When Ta_W in hexagonal NbWSe2Te2 in P-6m2 (1 out of 4) is calculated with optB88-vdW (remark: doubtful), the DOS within ~0.4 eV of EF is 0.552 states/eV per atom.
We ran GGA-PBEsol on monoclinic Ge3C in Cm (remark: doubtful: it relaxed to a cell whose proportions differ from the given one's by over 8%) and found that its DOS within ~0.4 eV of EF is 0.178 states/eV per atom.
We ran r2SCAN meta-GGA on SrInCdSb2 in P3m1 and found that its DOS within ~0.4 eV of EF is 0.267 states/eV per atom.
When a neutral Ta vacancy in HfTaC2 in R-3m (32-atom cell) is calculated with SCAN, the DOS within ~0.4 eV of EF is 0.198 states/eV per atom.
We ran r2SCAN meta-GGA on NiAs-type NiTe(11-20) surface (film 9.9 angstroms in thickness) and found that its DOS within ~0.4 eV of EF is 0.697 states/eV per atom.
We ran r2SCAN meta-GGA on Mn substituting for Ni (next to 4 Ge, 4 Pd and 2 Si) in Pd2Ni2SiGe3 in Pm (under +3% of biaxial strain in the (001) plane (on the ordered crystal's own axes), 12.5% Mn) and found that its DOS within ~0.4 eV of EF is 0.303 states/eV per atom, its spin polarisation in the vicinity of the Fermi level is -9.01 %, its total spin moment per cell is 2.587 μB and its largest local magnetic moment (spin contribution) is 2.784 μB.
We ran revPBE on MgAgLuB6 in Amm2 and found that its DOS within ~0.4 eV of EF is 0.261 states/eV per atom.
When tetragonal LaYRh6B2 in P4/mmm is calculated with GGA-PBE (remark: doubtful), the DOS within ~0.4 eV of EF is 0.567 states/eV per atom.
When LiSr3IrO6 in R-3c is calculated with PW91, the DOS within ~0.4 eV of EF is 0.413 states/eV per atom, the spin polarisation in the vicinity of the Fermi level is -45.07 % and the largest local magnetic moment (spin contribution) is 1.062 μB.
When Vac_Cu (q = 0) in cubic Cu in Fm-3m (27-site supercell) is calculated with r2SCAN meta-GGA, the DOS within ~0.4 eV of EF is 0.259 states/eV per atom.
We ran GGA-PBE on Se_As (next to 3 Al and 3 Ga) in monoclinic ordered Ga0.25Al0.75As in C2/m (doped with 25% selenium and biaxially strained by -1.2% in the (11-20) plane) and found that its DOS within ~0.4 eV of EF is 0.183 states/eV per atom.
When P_S in trigonal Pt3SSe5 in P3m1 (1 out of 4) is calculated with GFN1-xTB (tight binding), the DOS within ~0.4 eV of EF is 0.327 states/eV per atom.